Task: estimate the rev-vdW-DF2//r2SCAN+rVV10 result for the reaction HfCp(NMe2)3 → Hf(C5H5)(NMe2)2* + NMe2* (HfCp(NMe2)3 = (cyclopentadienyl)tris(dimethylamido)hafnium) at a full inhibitor layer of butanethiol (bound by BuSH → C4H9* + S* + ½ H2; 2.7 per nm²) on clean tungsten (110) surface (1.48 nm² periodic slab model) (remark: not checked against measurements; the inhibitors move aside, over an unknown barrier).
Answer: adsorbed-product state energy with respect to the isolated reactants 0.62 eV

Q: What does optB88-vdW//rev-vdW-DF2 give for MoO2I2(a) → MoOI2(a) + O(a) on the Si-terminated (110) face of Mo3Si (remark: this method puts whole depositions too far uphill)?
A: The ΔEr (each adsorbed species calculated separately) is 0.05 eV.

Task: estimate the rev-vdW-DF2//r2SCAN+rVV10 result for the reaction acetone → C3H6O* (in which the surface's O-Si bond parts) on a-SiO2 with an OH site density of 4.1 sites/nm² (1.45 nm² periodic slab model) (remark: not checked against measurements; one patch of a glass that a learned potential made; the slab has a lower form).
Answer: adsorbed-product state energy with respect to the isolated reactants -1.11 eV

Task: estimate the RPBE//rev-vdW-DF2 result for AlBrI3(ads) → AlBrI2(ads) + I(ads) on Al-terminated γ-TiAl(110) (remark: this method puts whole depositions too far uphill).
Answer: ΔEr (each adsorbed species calculated separately) -1.09 eV

Q: What does rev-vdW-DF2 give for the surface reaction SiH3N(CH3)2_ads → N(CH3)2_ads + SiH3_ads on NiSi2(111), Si termination (remark: not checked against measurements)?
A: The ΔEr (each adsorbed species calculated separately) is -0.47 eV.

Q: What does r2SCAN+rVV10 give for the reaction [C4H10O3P]* + Mo(cht)(CO)3 → [C4H10O3P]Mo(cht)(CO)2* + CO (Mo(cht)(CO)3 = tricarbonyl(cycloheptatriene)molybdenum) at a full inhibitor layer of butylphosphonic acid (bound by BuPO3H2 + OH* → PC4H10O3* + H2O; 5.4 per nm²) on amorphous Al2O3 with 7.2 OH per nm² (1.11 nm² cell) (remark: not checked against measurements; one patch of a glass that a learned potential made; the reference layer relaxed to a lower form; the slab has a lower form)?
A: The adsorbed-product state energy with respect to the isolated reactants is 1.91 eV and the ΔE_rxn (separated reactants → separated products) is 1.93 eV.

Q: What does rev-vdW-DF2 on r2SCAN+rVV10 geometries give for the reaction Si-N + HBr → Si-Br + H-N of one molecule with one Si-N bond in amorphous SiN:H network in which H makes up 20% of the atoms (Si44N62H26 cell) (arithmetic mean across 2 typical bonds) (remark: the same calculation in r2SCAN+rVV10 missed its lab check on reaction energies; the glass is a bond-switching model; many such bonds gave no path; at some sites it includes a lasting rearrangement of the glass)?
A: The energy of reaction from the separated gas molecule and glass, negative when energetically favored is 0.13 eV.

Q: What does RPBE//rev-vdW-DF2 give for the reaction HCN* → CN* + H* on Si-terminated MnP-type RhSi(011) (axes b < a < c) (remark: not checked against measurements)?
A: The ΔEr (each adsorbed species calculated separately) is -0.24 eV.

Q: What does optB88-vdW//r2SCAN+rVV10 give for the reaction triazole → C2H2N3* + H* (by N-H scission; triazole = 1,2,4-triazole) on clean copper (111) surface (0.88 nm² periodic slab model) (remark: not checked against measurements)?
A: The adsorbed-product state energy with respect to the isolated reactants is -0.85 eV.

Q: What does rev-vdW-DF2 give for Al(C2H5)3F(a) → Al(C2H5)3(a) + F(a) on IrAl(110)-Al/Ir (remark: this method puts whole depositions too far uphill; a bond is so stretched that an adsorbate may be little more than its pieces)?
A: The ΔEr (each adsorbed species calculated separately) is 0.64 eV.

Task: estimate the RPBE//r2SCAN+rVV10 result for the etch step (*Si)2SiCl2 + HCl(g) → (*Si)SiCl3 + *SiH (HCl breaking the Si-Si back bond; once the site has reacted with 1 HCl) on (2×1) Si(100) with H on every dimer atom, one each (in-plane supercell area: 1.18 nm2) (remark: not checked against measurements; other bonds change too).
Answer: reaction energy from the separated reactants to the product 1.25 eV

Q: What does optB88-vdW//rev-vdW-DF2 give for AlHBr2(a) → AlHBr(a) + Br(a) on the Al-terminated (110) face of Al3Ta (remark: this method puts whole depositions too far uphill)?
A: The ΔEr (each adsorbed species calculated separately) is 0.54 eV.